(0001) face of beta-Si3N4 bearing 6.0 NH2 and 6.0 NH species per square nanometre, surface N atom (bonded to 2 H and Si, and to Si of the adsorbate; donating an H bond to N; level with the adsorbate-free surface's top heavy atom) beside the adsorbed product of the step N-H* + N-Si(SiCl3)Cl2* → (N)2Si(SiCl3)Cl* + HCl (earlier: Si2Cl6 binds at N-H and loses Cl as HCl; SiCl3 = trichlorosilyl), coverage = 0.67/nm2 | r2SCAN ΔSCF on r2SCAN+rVV10 geometries (remark: its lab check passed, but had no case like this; the product may have lower forms) | core-level N 1s binding energy (from the vacuum level of the adsorbate-free surface, calibrated to one measured line): 402.64 eV | core-level N 1s binding-energy shift (relative to the substrate's own line): 2.22 eV | initial-state part of the N 1s shift (relative to the substrate's own line): 1.75 eV | final-state (screening) part of the N 1s shift (relative to the substrate's own line): 0.47 eV
α-cristobalite SiO2(101) with 4.9 single silanols per nm², N atom (in F4H2NW; bonded to 2 H and W) of the adsorbed product of the step O-WF5* + NH3 → O-WF4(NH2)* + HF (earlier: WF6 binds at O-H and loses F as HF), coverage 0.61 per nm² | HSE06 ΔSCF on r2SCAN+rVV10 geometries (remark: its lab check passed, but had no case like this; the product may have lower forms) | core-level N 1s binding energy (from the vacuum level of the adsorbate-free surface, calibrated to one measured line): 404.82 eV
hydroxylated m-HfO2(-111) slab with 2.3 singly coordinated and 2.3 bridge-bonded OH groups per nm² of surface, N atom (bonded to H and 2 C, and to Hf of the surface; donating an H bond to O) of intact adsorbed HNMe2, coverage = 0.76/nm2 | PBEsol ΔSCF on r2SCAN+rVV10 geometries (remark: its lab check passed, but had no case like this) | core-level N 1s binding energy (from the vacuum level of the adsorbate-free surface, calibrated to one measured line): 404.62 eV
clean AlN(10-10), N atom (bonded to 3 H, and to Al of the surface; donating an H bond to N) of intact adsorbed NH3, coverage = 1.08/nm2 | PBEsol ΔSCF on r2SCAN+rVV10 geometries (remark: its lab check passed, but had no case like this) | core-level N 1s binding energy (from the vacuum level of the adsorbate-free surface, calibrated to one measured line): 405.66 eV | core-level N 1s binding-energy shift (relative to the substrate's own line): 4.30 eV
adsorbate-free W(110), N atom (in C8H23HfN4; bonded to 2 C and Hf) of reacted Hf(NMe2)4 (split into C8H23HfN4 (on W) and H (on W)), coverage = 0.88/nm2 | r2SCAN ΔSCF on r2SCAN+rVV10 geometries (remark: its lab check passed, but had no case like this; other products may be lower; the hole is probably overscreened in this small cell; a charge-transfer final state, so the main line may lie higher) | core-level N 1s binding energy (from the Fermi level, calibrated to one measured line): 398.18 eV
bare Ru(0001), N atom (in H3N2; bonded to 2 H and N, and to Ru of the surface) of the adsorbed product of the step N2H4 → NHNH2* + H* (N2H4 dissociates at a bond to H), coverage 0.99 per nm² | r2SCAN ΔSCF on r2SCAN+rVV10 geometries (remark: the product may have lower forms) | core-level N 1s binding energy (from the Fermi level, calibrated to one measured line): 400.46 eV
0.25 ML O(fcc)/Ir(111)-(2×2), N atom (bonded to 2 H and N; donating an H bond to O) of intact adsorbed N2H4, coverage = 0.98/nm2 | PBEsol ΔSCF on r2SCAN+rVV10 geometries | core-level N 1s binding energy (from the Fermi level, calibrated to one measured line): 399.33 eV
hydroxylated m-ZrO2(-111) at a bridging OH coverage of 4.5 nm⁻², N atom (in C2H7NOZr; bonded to 2 C and Zr, and to Zr of the surface) of the adsorbed product of the step (O)2Zr(NMe2)2* + H2O → (O)2Zr(NMe2)(OH)* + HNMe2 (earlier: Zr(NMe2)4 binds at O-H and loses NMe2 as HNMe2, then the grafted group loses NMe2 as HNMe2 to another O-H), coverage = 0.75/nm2 | HSE06 ΔSCF on r2SCAN+rVV10 geometries (remark: its lab check passed, but had no case like this; the product may have lower forms) | core-level N 1s binding energy (from the vacuum level of the adsorbate-free surface, calibrated to one measured line): 402.25 eV
adsorbate-free Mo(110), N atom (in C2H6N; bonded to 2 C, and to 2 Mo of the surface; one of 2 alike) of reacted Sn(NMe2)4 (split into C4H12N2Sn (on Mo) and 2 × C2H6N (on Mo)), coverage = 0.89/nm2 | PBEsol ΔSCF on r2SCAN+rVV10 geometries (remark: its lab check passed, but had no case like this; other products may be lower) | core-level N 1s binding energy (from the Fermi level, calibrated to one measured line): 398.61 eV
clean TiN(100), surface N atom (bonded to 5 Ti, and to Si of the adsorbate; level with the adsorbate-free surface's top heavy atom) beside intact adsorbed SiF4, coverage = 0.86/nm2 | r2SCAN ΔSCF on r2SCAN+rVV10 geometries (remark: its lab check passed, but had no case like this) | core-level N 1s binding energy (from the Fermi level, calibrated to one measured line): 397.55 eV | core-level N 1s binding-energy shift (relative to the substrate's own line): 0.33 eV | initial-state part of the N 1s shift (relative to the substrate's own line): -0.18 eV | final-state (screening) part of the N 1s shift (relative to the substrate's own line): 0.51 eV
GaN (0001) face with adsorbed chlorine (Cl/top-layer Ga atomic ratio = 0.75) | PBEsol ΔSCF on r2SCAN+rVV10 geometries (remark: its lab check passed, but had no case like this; the slab has an unscreened polarization field) | core-level N 1s binding energy (interior line, about 6 Å deep, from the vacuum level, calibrated to one measured line): 403.62 eV
p(2×2) asymmetric-dimer reconstruction of clean Si(100), N atom (bonded to H and 2 C, and to Si of the surface) of intact adsorbed HNMe2, coverage = 0.85/nm2 | r2SCAN ΔSCF on r2SCAN+rVV10 geometries | core-level N 1s binding energy (from the vacuum level of the adsorbate-free surface, calibrated to one measured line): 406.36 eV